r²SCAN predicts that a Zn atom (bonded to 4 O; 3.46 Å from the defect) at an O vacancy holding one H (charge -1; as H on metal; the missing O was bonded to 2 Ga and 1 Zn; nearest metals Ga at 1.4 Å, Ga at 1.6 Å, Zn at 1.7 Å, Zn at 3.2 Å and Zn at 3.3 Å) in amorphous Ga-Zn oxide (Ga:Zn = 1:5) (remark: such values missed their lab check; a learned potential made the glass; it may ionize in a larger cell; metals trap two of the electrons, and in HSE06 such forms are almost never as stable as charge +1) has a ⁶⁷Zn quadrupole coupling C_Q (eQV_zz/h) of 19.1 MHz and an asymmetry parameter of the nuclear quadrupole interaction of 0.31.